Relaxed structures from a DFT study of these cases:
- C on O's site with added H near the interface of amorphous Al2O3 on amorphous InGaZnO4
- C on O's site near the interface of amorphous Al2O3 on amorphous InGaZnO4

They can include metastable forms and reference structures, such as a clean host or a free molecule. Learned potentials proposed many of the starting structures, and made any amorphous part.

A periodic cell (Al52CGa20HIn20O157Zn20, charge +7), relaxed in HSE06:
271
Lattice="11 0 0 0 11 0 0 0 25.6374" pbc="T T T"
Ga 8.47 3.605 0.117
O 0.31 10.155 0.128
O 7.567 9.559 0.156
In 2.709 3.91 0.531
Zn 3.596 0.629 0.625
O 9.262 5.22 0.838
In 3.834 7.519 0.828
Zn 6.993 0.317 0.87
O 6.052 7.281 0.904
In 0.188 6.053 1.046
In 9.365 9.229 0.995
Ga 5.775 5.115 1.056
O 5.773 3.148 1.222
O 3.963 5.439 1.202
O 1.586 7.78 1.21
Zn 10.943 2.727 1.422
O 3.17 10.043 1.606
O 9.055 2.675 1.665
Zn 1.311 9.997 1.788
O 3.334 2.144 1.961
O 1.114 4.161 2.095
O 0.678 1.028 2.38
O 8.604 10.753 2.382
O 5.705 0.383 2.531
Zn 8.531 5.581 2.54
O 8.748 7.747 2.618
Ga 5.265 2.201 2.672
O 6.431 5.489 2.805
O 4.353 7.848 2.841
Zn 2.308 7.376 3.127
In 6.52 7.639 3.092
Ga 10.152 0.318 3.167
O 0.375 6.504 3.183
Ga 2.145 1.681 3.314
O 0.038 9.6 3.355
In 4.165 9.902 3.352
Zn 8.717 2.962 3.546
Ga 1.289 4.772 3.839
Ga 10.235 7.863 3.756
O 6.898 2.316 3.898
Zn 4.795 5.106 3.941
O 2.947 5.669 4.08
In 7.167 0.165 4.196
O 4.494 2.988 4.248
O 9.037 4.756 4.183
O 2.887 0.314 4.449
O 5.909 9.413 4.359
O 9.71 1.452 4.5
O 1.743 2.988 4.524
H 3.543 3.074 4.474
O 2.519 8.434 4.758
Zn 1.379 9.899 4.976
O 7.11 7.249 5.22
O 10.189 7.875 5.543
Ga 6.171 2.825 5.589
O 5.756 4.705 5.623
O 0.818 5.163 5.66
In 7.809 5.263 5.729
O 8.254 10.323 5.8
In 2.466 6.631 5.95
O 5.92 1.005 5.966
Zn 3.99 0.68 6.056
Zn 0.6 3.249 6.084
In 5.471 8.386 6.159
In 9.831 0.699 6.437
Zn 10.611 6.257 6.648
In 8.531 8.344 6.646
O 0.506 10.45 6.554
O 7.615 3.314 6.67
O 4.233 7.002 6.871
O 4.483 10.096 7.111
O 4.008 2.528 7.281
O 10.348 2.569 7.292
O 8.811 6.205 7.339
C 3.014 3.394 7.45
O 3.244 4.615 7.352
Zn 5.137 5.369 7.356
O 1.132 7.316 7.442
O 1.883 2.914 7.72
In 6.731 10.875 7.691
O 6.829 8.744 7.763
Ga 0.598 9.119 7.801
O 8.639 0.643 8.099
In 8.068 2.627 8.552
O 9.917 8.882 8.566
Ga 3.703 9.775 8.745
O 6.184 1.597 8.908
O 6.122 5.2 8.973
O 1.952 9.259 9.047
Ga 4.45 1.99 9.122
Zn 8.149 5.509 9.083
In 0.155 2.841 9.221
Zn 1.975 7.127 9.198
O 3.539 0.479 9.423
O 9.241 3.946 9.633
O 4.607 8.515 9.695
O 0.224 0.813 9.779
O 7.269 10.286 9.977
In 9.379 10.881 9.986
In 6.612 8.399 10.086
O 4.046 3.424 10.165
Ga 9.954 7.86 10.185
Ga 4.821 5.175 10.306
O 3.298 6.312 10.311
O 8.23 7.067 10.298
O 0.421 6.842 10.388
Zn 1.911 0.044 10.511
O 8.327 1.636 10.587
O 1.074 3.866 10.727
Zn 6.584 0.858 10.863
O 9.854 9.327 11.32
Ga 2.644 3.128 11.421
Ga 3.925 7.913 11.409
O 5.624 5.908 11.782
O 3.014 9.709 11.792
O 2.245 1.439 11.875
In 9.123 2.886 11.919
In 1.52 5.791 11.854
Zn 7.573 6.246 12.121
O 5.562 8.613 12.123
O 5.319 1.255 12.192
O 2.969 4.447 12.589
O 8.452 4.64 12.615
Zn 4.657 10.487 12.63
O 2.807 7.308 12.772
O 10.195 1.39 12.879
Ga 9.643 8.922 13.102
Ga 1.009 1.26 13.198
O 8.076 7.88 13.155
Zn 4.564 5.113 13.331
Ga 2.038 9.034 13.263
O 0.34 8.172 13.435
O 0.303 5.471 13.574
Ga 5.941 2.098 13.688
O 7.804 2.221 13.747
Ga 6.474 8.535 13.794
O 5.956 3.917 13.945
O 1.377 10.678 13.989
O 6.089 10.293 14.128
Al 7.782 4.109 14.181
O 1.038 2.681 14.316
Al 0.026 4.07 14.538
Al 0.494 6.875 14.628
O 9.449 9.973 14.575
In 9.271 1.083 14.86
O 3.061 9.112 14.92
O 9.374 3.766 15.041
O 7.473 5.644 15.094
O 4.167 5.776 15.269
O 5.69 7.676 15.304
O 5.326 1.55 15.367
O 1.978 6.717 15.514
Al 3.651 7.534 15.49
Al 6.13 0.008 15.733
O 10.138 7.174 15.668
Al 1.951 10.357 15.69
O 3.083 3.424 15.865
Al 5.848 5.755 15.88
Al 9.819 8.958 16.007
Al 1.431 2.525 16.131
Al 2.508 5.07 16.064
O 0.705 4.323 16.172
Al 8.572 6.506 16.238
O 7.787 0.353 16.258
O 2.221 0.975 16.269
Al 4.603 2.804 16.442
O 8.199 8.307 16.423
O 0.443 9.601 16.39
O 10.528 1.897 16.47
O 5.738 4.162 16.805
O 5.495 9.795 16.848
Al 9.676 3.477 16.869
Al 6.539 8.303 16.986
O 8.893 5.103 17.314
O 3.893 7.685 17.317
O 8.014 2.781 17.379
O 6.71 6.447 17.398
O 2.694 10.117 17.599
Al 7.239 4.315 17.734
O 2.505 5.267 17.821
Al 7.9 1.107 17.854
O 4.286 1.898 17.898
Al 4.173 9.328 17.905
Al 2.623 1.02 18.123
O 1.533 2.563 18.073
Al 0.932 9.552 18.105
Al 2.723 6.878 18.411
O 10.315 3.477 18.617
Al 1.185 4.316 18.646
O 1.382 7.949 18.649
O 6.483 0.517 18.711
O 10.209 9.073 18.657
O 9.357 0.792 18.799
Al 10.927 1.767 18.753
O 6.729 8.518 18.769
O 0.914 0.177 18.879
O 0.134 5.713 19.04
Al 7.227 6.816 19.207
Al 9.456 5.044 19.345
Al 5.075 1.5 19.444
O 7.447 4.739 19.428
O 8.956 6.827 19.392
Al 10.706 7.429 19.375
O 4.537 9.346 19.666
Al 9.497 10.284 19.706
Al 6.399 9.977 19.843
O 3.362 0.826 19.855
O 3.532 6.711 19.942
O 2.027 4.209 20.285
O 5.862 2.841 20.431
O 5.985 6.418 20.412
O 0.531 1.873 20.547
O 8.017 10.142 20.567
Al 4.859 7.77 20.722
Al 1.01 0.174 20.776
Al 6.118 4.66 20.822
O 5.567 0.356 20.917
O 2.11 9.802 21.035
Al 3.808 10.469 20.984
O 9.698 4.754 21.122
Al 3.005 5.472 21.068
O 0.11 7.477 21.1
O 10.49 10.375 21.122
Al 1.442 3.019 21.443
O 6.177 8.796 21.501
Al 6.476 1.707 21.713
O 4.422 4.647 21.77
Al 1.694 8.124 21.84
Al 0.132 5.758 21.897
O 3.66 8.165 22.017
O 8.157 2.189 22.145
O 1.9 6.284 22.139
Al 7.624 9.506 22.157
Al 8.716 3.914 22.317
O 7.141 4.786 22.348
O 2.82 2.378 22.403
O 0.631 4.002 22.586
Al 10.54 10.048 22.84
O 3.961 10.856 22.816
O 0.979 0.43 22.855
Al 4.187 3.349 22.945
O 9.082 8.904 22.976
O 7.088 0.017 23.1
O 5.622 2.316 23.155
Al 2.618 0.852 23.284
O 0.766 8.79 23.343
O 10.296 5.969 23.451
Al 4.239 7.948 23.616
Al 8.356 1.263 23.685
Al 6.677 5.709 23.79
Al 5.433 10.808 23.815
Al 9.465 7.398 23.899
O 9.804 0.335 23.974
O 9.258 3.652 24.016
O 5.181 6.544 23.992
Al 0.017 4.137 24.196
O 7.749 7.066 24.261
O 5.435 9.108 24.299
Al 0.444 0.807 24.699
O 4.111 3.411 24.716
O 2.907 8.168 24.747
O 2.251 0.867 24.963
Al 5.766 2.593 25.06
Al 1.131 8.529 25.084
O 7.553 1.916 25.152
O 0.256 2.52 25.165
O 6.762 4.523 25.154
O 1.196 5.01 25.217
Al 6.676 8.177 25.16
O 5.287 0.778 25.305
O 10.369 7.779 25.444

A periodic cell (Al52CGa20HIn20O157Zn20, charge +5), relaxed in HSE06:
271
Lattice="11 0 0 0 11 0 0 0 25.6374" pbc="T T T"
O 0.24 10.152 0.118
Ga 8.35 3.643 0.21
O 7.51 9.578 0.264
In 2.542 4.006 0.468
Zn 3.51 0.551 0.594
Zn 6.816 0.349 0.667
O 5.876 7.314 0.913
In 9.401 9.219 0.937
Ga 5.624 5.151 0.98
In 3.444 7.568 0.974
O 5.728 3.164 1.114
O 9.015 5.19 1.108
O 3.81 5.487 1.141
In 10.923 6.167 1.087
O 1.294 7.843 1.054
O 9.107 2.531 1.545
Zn 0.006 2.748 1.512
O 3.265 9.926 1.606
Zn 1.379 9.901 1.732
O 3.219 2.186 1.785
O 0.973 4.401 2.082
O 9.552 7.59 2.327
O 5.681 0.396 2.359
O 0.797 1.094 2.356
Ga 5.093 2.164 2.455
O 8.914 10.582 2.546
O 6.251 5.36 2.741
Zn 8.464 5.652 2.901
O 4.145 7.774 2.925
In 6.223 7.466 3.028
Ga 10.431 0.293 3.274
Ga 2.255 1.855 3.377
Zn 8.745 2.786 3.38
In 4.25 9.915 3.432
O 0.944 6.73 3.517
O 0.478 9.696 3.516
Ga 10.646 7.995 3.742
In 7.292 -0.001 3.925
O 7.067 2.077 3.879
Ga 1.306 4.875 3.897
O 4.434 2.849 4.021
Zn 4.768 4.849 4.022
Zn 2.715 7.292 4.092
O 6.136 9.266 4.077
O 9.231 4.381 4.338
O 2.962 0.402 4.367
O 1.361 3.054 4.404
O 3.012 5.418 4.55
O 7.647 6.826 4.507
O 9.897 1.416 4.604
Zn 1.665 10.028 5.119
Ga 5.887 2.612 5.199
O 3.177 8.8 5.218
Zn 10.769 3.28 5.541
O 6.035 4.407 5.525
O 10.159 8.175 5.463
In 8.002 5.091 5.829
O 0.533 5.181 5.76
O 8.136 10.369 5.759
O 5.709 1.005 5.969
In 8.151 8.255 5.988
H 2.882 3.408 6.064
Zn 3.746 0.726 6.213
In 9.838 0.504 6.506
Zn 10.673 6.706 6.633
O 0.609 10.452 6.625
In 2.345 5.684 6.678
In 4.491 8.274 6.845
O 4.264 6.276 6.865
C 2.902 3.109 7.127
O 10.128 2.556 7.226
O 8.838 6.466 7.207
O 2.579 1.83 7.289
O 6.591 8.52 7.341
O 4.39 10.284 7.345
Zn 5.527 4.909 7.503
In 6.583 10.797 7.513
O 4.247 3.317 7.565
O 1.35 7.426 7.583
O 7.47 4.168 7.672
O 2.049 3.947 7.87
Ga 0.789 9.223 7.952
O 8.553 0.427 8.141
In 8.205 2.477 8.61
O 6.239 1.691 8.826
O 10.142 9.085 8.786
In 0.338 3.077 8.956
Zn 8.322 5.453 8.956
Ga 4.526 2.247 9.057
O 4.294 8.197 9.076
O 2.058 9.631 9.241
Ga 4.081 10.036 9.192
O 5.993 5.834 9.264
Zn 2.286 7.628 9.548
In 6.414 7.969 9.502
O 0.225 1.091 9.6
O 6.134 10.072 9.586
O 3.757 0.748 9.73
O 9.401 3.801 9.762
In 9.617 10.889 9.969
Zn 1.888 0.377 10.222
O 8.307 7.04 10.196
Ga 9.993 7.903 10.229
O 4.237 3.511 10.404
Ga 4.775 5.278 10.522
O 0.544 6.999 10.462
Zn 6.441 0.723 10.63
O 8.278 1.357 10.62
O 1.191 3.856 10.69
O 3.273 6.438 10.767
O 9.76 9.366 11.385
Ga 2.723 3.101 11.47
In 9.118 2.829 11.781
In 1.434 5.67 11.786
O 2.239 1.407 11.852
O 3.309 9.398 11.88
Ga 4.243 7.606 11.991
O 5.537 5.971 12.066
Zn 7.616 6.297 12.052
O 5.839 8.554 12.06
O 5.408 1.151 12.18
O 8.356 4.58 12.503
Zn 4.876 10.361 12.577
O 2.868 4.405 12.709
O 10.203 1.367 12.802
Ga 1.002 1.261 13.164
O 8.263 7.767 13.249
Ga 9.762 8.907 13.153
Ga 2.206 9.083 13.346
O 0.509 8.181 13.402
Zn 4.46 4.967 13.522
O 3.211 7.302 13.461
O 0.297 5.514 13.558
Ga 5.998 2.009 13.652
O 7.849 2.205 13.74
Ga 6.655 8.476 13.803
O 5.94 3.82 13.935
O 1.412 10.699 13.967
Al 7.763 4.09 14.114
O 6.235 10.229 14.129
O 1.006 2.682 14.287
Al 0.031 4.096 14.509
Al 0.55 6.904 14.633
O 9.498 9.96 14.608
In 9.29 1.065 14.813
O 9.374 3.836 14.993
O 7.443 5.614 15.065
O 3.088 9.224 15.063
O 5.336 1.498 15.341
Al 3.616 7.514 15.308
O 5.719 7.644 15.258
O 4.152 5.728 15.378
O 1.945 6.717 15.629
O 10.16 7.215 15.634
Al 1.935 10.413 15.699
Al 6.167 10.975 15.713
O 3.074 3.42 15.839
Al 5.836 5.77 15.892
Al 1.41 2.553 16.107
O 0.706 4.332 16.148
Al 2.524 5.073 16.109
Al 8.591 6.503 16.133
Al 9.816 8.977 16.088
O 7.816 0.349 16.241
O 2.202 1.017 16.27
O 10.507 1.923 16.416
Al 4.609 2.788 16.386
O 8.174 8.278 16.385
O 0.448 9.651 16.384
Al 9.652 3.502 16.811
O 5.733 4.143 16.775
O 5.501 9.789 16.818
Al 6.503 8.276 16.952
O 8.001 2.817 17.337
O 8.87 5.138 17.27
O 3.89 7.691 17.268
O 6.654 6.44 17.399
O 2.685 10.184 17.639
Al 7.214 4.35 17.701
Al 7.881 1.148 17.81
Al 4.146 9.331 17.829
O 4.269 1.935 17.869
O 2.511 5.253 17.862
Al 2.614 1.071 18.113
O 1.507 2.595 18.063
Al 0.942 9.6 18.09
Al 2.703 6.911 18.349
O 10.291 3.505 18.548
O 10.155 9.102 18.536
O 6.452 0.565 18.643
Al 1.131 4.348 18.618
O 1.354 7.984 18.598
Al 10.895 1.803 18.728
O 6.713 8.542 18.731
O 9.329 0.828 18.757
O 0.867 0.215 18.863
O 0.079 5.764 18.886
Al 7.19 6.84 19.182
Al 9.423 5.08 19.254
Al 10.671 7.455 19.286
Al 5.068 1.564 19.415
O 7.413 4.798 19.39
O 8.922 6.867 19.362
O 4.509 9.394 19.613
Al 9.455 10.302 19.627
O 3.335 0.915 19.839
Al 6.354 10.023 19.769
O 3.441 6.781 19.937
O 1.878 4.288 20.312
O 5.851 2.911 20.391
O 5.927 6.473 20.383
O 0.46 1.909 20.515
O 7.972 10.19 20.491
Al 4.797 7.821 20.712
Al 0.956 0.212 20.753
Al 6.094 4.716 20.802
O 5.567 0.436 20.862
Al 3.772 10.532 20.901
O 9.734 4.714 20.974
O 0.091 7.501 21.006
O 2.079 9.841 20.958
O 10.441 10.378 21.046
Al 2.916 5.535 21.058
Al 1.311 3.068 21.447
O 6.105 8.881 21.467
Al 6.482 1.804 21.697
O 4.345 4.689 21.708
Al 0.027 5.796 21.829
Al 1.651 8.167 21.78
O 3.592 8.182 22.018
Al 7.541 9.627 22.094
O 8.134 2.375 22.163
O 1.79 6.304 22.163
O 7.12 4.908 22.323
O 2.708 2.436 22.394
Al 8.789 4.193 22.393
O 0.482 4.012 22.627
O 3.915 10.91 22.705
O 0.911 0.474 22.759
Al 10.46 10.102 22.772
Al 4.089 3.414 22.897
O 8.978 8.993 22.894
O 7.043 0.139 23.046
O 5.546 2.421 23.092
O 9.778 5.946 23.108
Al 2.553 0.859 23.208
O 0.702 8.857 23.239
Al 4.142 7.969 23.642
Al 8.37 1.446 23.671
Al 5.367 10.845 23.712
Al 6.561 5.783 23.76
Al 9.242 7.445 23.75
O 9.767 0.405 23.943
O 5.034 6.531 23.93
O 9.242 3.588 24.131
Al 0.008 3.913 24.276
O 7.573 7.171 24.265
O 5.366 9.162 24.268
Al 0.424 0.731 24.723
O 3.983 3.473 24.665
O 2.794 8.187 24.732
O 2.22 0.657 24.874
Al 5.665 2.656 24.971
Al 0.988 8.495 24.972
O 7.447 1.959 25.124
O 6.67 4.58 25.098
O 5.161 0.83 25.181
O 0.408 2.449 25.224
O 0.928 5.08 25.2
O 10.232 7.773 25.186
Al 6.551 8.256 25.228

A periodic cell (Al52CGa20HIn20O157Zn20, charge +5), relaxed in HSE06:
271
Lattice="11 0 0 0 11 0 0 0 25.6374" pbc="T T T"
O 0.23 10.167 0.125
Ga 8.339 3.655 0.205
O 7.508 9.594 0.246
In 2.541 3.987 0.501
Zn 3.515 0.629 0.638
Zn 6.816 0.352 0.714
O 5.844 7.356 0.912
Ga 5.599 5.132 0.982
In 3.438 7.577 0.971
In 9.386 9.248 0.954
O 9.017 5.205 1.087
In 10.924 6.182 1.063
O 1.291 7.857 1.063
O 5.717 3.156 1.158
O 3.795 5.493 1.156
Zn 10.969 2.774 1.543
O 9.066 2.554 1.568
O 3.252 9.948 1.585
Zn 1.369 9.957 1.741
O 3.216 2.245 1.804
O 0.936 4.434 2.09
O 9.546 7.603 2.317
O 5.675 0.412 2.394
O 0.759 1.109 2.37
Ga 5.244 2.224 2.633
O 8.829 10.622 2.556
O 6.238 5.383 2.723
Zn 8.471 5.695 2.868
O 4.123 7.777 2.935
In 6.216 7.49 3.015
Ga 10.356 0.332 3.26
Ga 2.256 1.885 3.364
Zn 8.567 2.819 3.362
In 4.253 9.914 3.391
O 0.42 9.724 3.503
O 0.926 6.745 3.555
Ga 10.624 8.011 3.739
O 6.859 2.221 3.91
Ga 1.258 4.883 3.901
In 7.192 0.097 4.035
Zn 4.749 4.864 3.991
O 4.314 2.857 4.115
Zn 2.698 7.294 4.101
O 6.118 9.272 4.094
O 2.928 0.373 4.319
O 9.222 4.375 4.309
O 1.271 3.047 4.375
O 7.677 6.85 4.454
O 9.774 1.427 4.608
O 2.982 5.406 4.57
Zn 1.63 10.004 5.083
O 3.157 8.787 5.253
Ga 5.642 2.704 5.495
Zn 10.628 3.273 5.465
O 6.031 4.535 5.467
O 10.153 8.178 5.468
O 5.776 0.889 5.838
In 7.992 5.109 5.788
O 0.498 5.16 5.786
O 8.137 10.354 5.773
H 2.762 3.216 5.886
In 8.136 8.251 5.963
Zn 3.803 0.59 6.087
In 9.839 0.48 6.502
Zn 10.653 6.708 6.636
O 0.596 10.421 6.61
In 2.322 5.637 6.658
C 2.425 2.843 6.847
In 4.464 8.24 6.868
O 4.188 6.237 7.013
O 2.378 1.627 7.067
O 10.122 2.538 7.22
O 4.643 3.13 7.205
O 8.808 6.474 7.188
O 6.575 8.495 7.335
O 4.409 10.272 7.331
Zn 5.546 4.888 7.478
In 6.604 10.758 7.498
O 7.511 4.132 7.618
O 1.342 7.395 7.591
O 1.941 3.706 7.683
Ga 0.788 9.198 7.939
O 8.575 0.386 8.148
In 8.211 2.448 8.586
O 6.298 1.61 8.81
Ga 4.613 2.286 8.824
O 10.154 9.054 8.794
Zn 8.26 5.457 8.927
In 0.22 3.056 9.01
O 4.294 8.222 9.087
O 6.049 5.841 9.228
O 2.067 9.638 9.218
Ga 4.086 10.073 9.178
O 3.713 0.85 9.533
Zn 2.302 7.63 9.536
In 6.42 7.977 9.503
O 0.195 1.07 9.597
O 6.106 10.07 9.599
O 9.345 3.78 9.791
In 9.604 10.85 9.975
Zn 1.887 0.388 10.158
O 4.246 3.545 10.168
O 8.318 7.033 10.195
Ga 10.013 7.874 10.235
O 1.285 3.895 10.55
Ga 4.805 5.287 10.471
O 0.574 6.987 10.473
Zn 6.422 0.729 10.628
O 8.271 1.314 10.636
O 3.304 6.44 10.739
Ga 2.799 3.073 11.309
O 9.771 9.339 11.389
O 2.243 1.418 11.776
In 9.058 2.785 11.816
In 1.49 5.645 11.768
O 3.332 9.398 11.868
O 5.559 5.951 12.029
Zn 7.632 6.289 12.04
Ga 4.258 7.6 11.976
O 5.856 8.54 12.068
O 5.382 1.157 12.175
O 8.361 4.573 12.511
O 2.955 4.347 12.583
Zn 4.899 10.348 12.589
O 10.229 1.371 12.809
Ga 1.042 1.281 13.131
Ga 9.773 8.893 13.158
O 8.276 7.751 13.254
Ga 2.217 9.085 13.328
O 3.217 7.282 13.438
O 0.525 8.184 13.402
Zn 4.474 4.956 13.502
O 0.351 5.498 13.539
Ga 5.995 2.002 13.653
O 7.853 2.191 13.736
Ga 6.671 8.465 13.809
O 5.95 3.812 13.934
O 1.449 10.718 13.943
Al 7.768 4.09 14.121
O 6.253 10.224 14.127
O 1.04 2.69 14.269
Al 0.044 4.089 14.497
Al 0.57 6.896 14.619
O 9.509 9.95 14.608
In 9.314 1.052 14.812
O 9.385 3.839 14.983
O 3.097 9.215 15.043
O 7.447 5.611 15.067
O 5.344 1.49 15.342
Al 3.625 7.506 15.297
O 5.725 7.639 15.256
O 4.161 5.718 15.358
O 1.959 6.712 15.623
O 10.174 7.205 15.617
Al 1.951 10.413 15.685
Al 6.182 10.97 15.715
O 3.085 3.418 15.837
Al 5.84 5.766 15.894
Al 1.421 2.55 16.1
O 0.715 4.329 16.137
Al 2.531 5.069 16.11
Al 8.606 6.495 16.125
Al 9.832 8.967 16.089
O 7.831 0.347 16.24
O 2.213 1.015 16.266
O 10.521 1.926 16.395
Al 4.618 2.783 16.389
O 8.188 8.267 16.381
O 0.464 9.649 16.373
Al 9.666 3.501 16.806
O 5.742 4.138 16.774
O 5.513 9.781 16.814
Al 6.517 8.269 16.955
O 8.013 2.816 17.331
O 8.88 5.135 17.266
O 3.897 7.686 17.262
O 6.656 6.435 17.401
O 2.698 10.18 17.63
Al 7.224 4.348 17.701
Al 7.892 1.147 17.811
Al 4.157 9.325 17.828
O 4.277 1.932 17.871
O 2.517 5.25 17.861
Al 2.622 1.067 18.114
O 1.515 2.593 18.06
Al 0.955 9.601 18.083
Al 2.711 6.908 18.351
O 10.3 3.501 18.547
O 10.165 9.102 18.528
O 6.461 0.564 18.642
Al 1.143 4.344 18.628
O 1.361 7.982 18.591
Al 10.908 1.803 18.741
O 6.723 8.539 18.73
O 9.343 0.828 18.753
O 0.881 0.214 18.863
O 0.088 5.761 18.889
Al 7.197 6.835 19.185
Al 9.431 5.078 19.258
Al 10.681 7.454 19.285
Al 5.075 1.561 19.42
O 7.422 4.795 19.391
O 8.931 6.865 19.357
O 4.515 9.391 19.611
Al 9.464 10.3 19.628
O 3.342 0.912 19.84
Al 6.361 10.019 19.77
O 3.448 6.775 19.938
O 1.886 4.285 20.319
O 5.855 2.908 20.399
O 5.933 6.469 20.384
O 0.473 1.909 20.52
O 7.98 10.193 20.491
Al 4.803 7.818 20.714
Al 0.967 0.211 20.761
Al 6.097 4.713 20.81
O 5.571 0.432 20.862
Al 3.781 10.531 20.908
O 9.736 4.717 20.979
O 0.098 7.505 21.004
O 2.087 9.839 20.962
O 10.45 10.379 21.047
Al 2.921 5.534 21.067
Al 1.317 3.07 21.46
O 6.114 8.879 21.457
Al 6.479 1.801 21.711
O 4.35 4.688 21.719
Al 0.028 5.802 21.837
Al 1.653 8.171 21.788
O 3.597 8.181 22.017
Al 7.541 9.633 22.096
O 8.133 2.377 22.173
O 1.792 6.305 22.167
O 7.121 4.91 22.332
O 2.711 2.443 22.412
Al 8.79 4.193 22.399
O 0.476 4.01 22.635
O 3.917 10.917 22.713
O 0.918 0.477 22.766
Al 10.461 10.11 22.777
Al 4.095 3.418 22.919
O 8.976 9 22.897
O 7.039 0.144 23.046
O 5.543 2.413 23.109
O 9.781 5.961 23.113
Al 2.557 0.865 23.227
O 0.7 8.863 23.244
Al 4.139 7.97 23.645
Al 8.361 1.444 23.681
Al 5.365 10.855 23.73
Al 6.557 5.783 23.77
Al 9.238 7.454 23.759
O 9.768 0.413 23.942
O 5.029 6.529 23.932
O 9.239 3.605 24.136
Al 0.009 3.913 24.287
O 7.57 7.171 24.275
O 5.367 9.164 24.255
Al 0.421 0.743 24.736
O 3.991 3.475 24.686
O 2.788 8.191 24.729
O 2.22 0.681 24.895
Al 5.658 2.644 25.004
Al 0.985 8.512 24.982
O 7.444 1.963 25.136
O 6.655 4.577 25.11
O 5.165 0.827 25.204
O 0.944 5.072 25.203
O 10.227 7.792 25.193
Al 6.547 8.269 25.226
O 0.378 2.453 25.251
